When monoclinic GaIn3O6 (Pm) (uniaxial strain ∥ [100]: +3%, transverse dimensions constant) is calculated with GGA-PBEsol, the average nearest-neighbor distance ⟨dNN⟩ is 2.052 angstrom, the minimum first-shell coordination distance d_min of O is 1.885 angstrom and the maximum first-shell bond length around oxygen is 2.356 angstrom. We ran GGA-PBE on tetragonal SbAl (I4_1/amd) (in the TiAl lattice) and found that its average nearest-neighbor distance ⟨dNN⟩ is 2.727 angstrom and its mean distance between the antimony site and the 12 closest atoms is 2.862 angstrom. We ran GGA-PBEsol on tetragonal SrCdO2 (P4/mmm) (in the SrFeO2 lattice) and found that its average nearest-neighbor distance ⟨dNN⟩ is 2.092 angstrom and its mean distance between the cadmium site and the 4 closest atoms is 1.925 angstrom. We ran GGA-PBEsol on a two-dimensional structure of Ga2STe2 (in the Sb2STe2 lattice) and found that its average nearest-neighbor distance ⟨dNN⟩ is 2.715 angstrom, its thickness d from the bottommost to the topmost atom is 5.969 angstrom and its mean radius of the first coordination shell around the gallium site is 2.764 angstrom. We ran GGA-PBEsol on hexagonal HfMoN2 (P-6m2) (shear strain of +3% between the [11-20] and [1-100] directions) and found that its average nearest-neighbor distance ⟨dNN⟩ is 2.076 angstrom, its minimum first-shell coordination distance d_min of Hf is 2.079 angstrom and its maximum first-shell bond length around hafnium is 2.191 angstrom. We ran r²SCAN on LiMg2Ag (Fm-3m) (+1.5% uniaxial strain along [111], other dimensions held) and found that its average nearest-neighbor distance ⟨dNN⟩ is 2.873 angstrom, its minimum first-shell coordination distance d_min of Mg is 2.873 angstrom and its maximum first-shell bond length around magnesium is 2.913 angstrom. When trigonal HfZr2N3 (P-3m1) (in the HfTi2N3 lattice) is calculated with r²SCAN, the average nearest-neighbor distance ⟨dNN⟩ is 2.161 angstrom and the mean distance between the zirconium site and the 6 closest atoms is 2.185 angstrom. When orthorhombic Ga2AlP3 (C222) (+3% biaxial (010) strain at constant perpendicular cell length) is calculated with GGA-PBE, the average nearest-neighbor distance ⟨dNN⟩ is 2.428 angstrom, the minimum first-shell coordination distance d_min of Al is 2.425 angstrom and the maximum first-shell bond length around aluminum is 2.426 angstrom. We ran LDA on a sheet of GeSe and found that its average nearest-neighbor distance ⟨dNN⟩ is 2.535 angstrom, its thickness d from the bottommost to the topmost atom is 2.880 angstrom, its lattice parameter along the a axis is 3.718 angstrom, its unit cell dimension b is 10.09 angstrom and its mean distance between the selenium site and the 3 closest atoms is 2.552 angstrom. We ran r²SCAN on 51R-SiC (R3m) (uniaxial strain ∥ [0001]: +1.5%, transverse dimensions constant) and found that its average nearest-neighbor distance ⟨dNN⟩ is 1.890 angstrom, its minimum first-shell coordination distance d_min of C is 1.889 angstrom and its maximum first-shell bond length around carbon is 1.916 angstrom. When Sb2WO6 (Aea2) (+4.5% biaxial strain in the (010) plane, other dimensions held) is calculated with GGA-PBEsol, the average nearest-neighbor distance ⟨dNN⟩ is 1.928 angstrom, the minimum first-shell coordination distance d_min of Sb is 2.035 angstrom and the maximum first-shell bond length around antimony is 2.810 angstrom. When trigonal Ag3AuI4 (P3m1) (-1.5% biaxial (0001) strain at constant perpendicular cell length) is calculated with PBE+D3(BJ), the average nearest-neighbor distance ⟨dNN⟩ is 2.860 angstrom, the minimum first-shell coordination distance d_min of Ag is 2.855 angstrom and the maximum first-shell bond length around silver is 2.925 angstrom. We ran r²SCAN on monoclinic Ta2Nb3C5 (C2/m) (in the Ta2Nb3N5 lattice) and found that its average nearest-neighbor distance ⟨dNN⟩ is 2.182 angstrom and its mean distance between the carbon site and the 6 closest atoms is 2.209 angstrom. We ran GGA-PBE on Na2In2O3Se (Imm2) (on the lattice of Na2Bi2O3Se) and found that its average nearest-neighbor distance ⟨dNN⟩ is 2.313 angstrom and its mean radius of the first coordination shell around the indium site is 2.326 angstrom. We ran GGA-PBE on triclinic Li3Te4TaO12 (P1) (-2.25% biaxial (001) strain at constant perpendicular cell length) and found that its average nearest-neighbor distance ⟨dNN⟩ is 1.916 angstrom, its minimum first-shell coordination distance d_min of Li is 1.883 angstrom and its maximum first-shell bond length around lithium is 2.046 angstrom. We ran GGA-PBEsol on monoclinic HgCd4S3Se2 (Cm) (in the HgZn4S3Se2 lattice) and found that its average nearest-neighbor distance ⟨dNN⟩ is 2.448 angstrom and its mean distance between the cadmium site and the 4 closest atoms is 2.537 angstrom.